Q: What does r2SCAN+rVV10 give for one NH3 molecule in OSG (SiCOH) with two methyl groups per three Si atoms (modeled as Si27C18O45H54) (at one cell's lowest site, centred 3.16 Å from the nearest atom of the undisturbed glass, closest contact H to O 2.34 Å, at rest) (remark: the glass is a bond-switching model)?
A: The Bader charge of the molecule is 0.01 e, the longest bond length in the molecule is 1.021 Å, the largest displacement of an atom of the glass is 0.19 Å and the strain energy of the glass is 0.02 eV.

Task: estimate the r2SCAN+rVV10 result for one H2O molecule in amorphous-phase SiO2 (at one cell's lowest site, centred 1.93 Å from the nearest atom of the undisturbed glass, closest contact H to O 1.65 Å, at rest) (remark: a learned potential made the glass).
Answer: Bader charge of the molecule -0.01 e, longest bond length in the molecule 0.987 Å, largest displacement of an atom of the glass 0.50 Å and strain energy of the glass 1.19 eV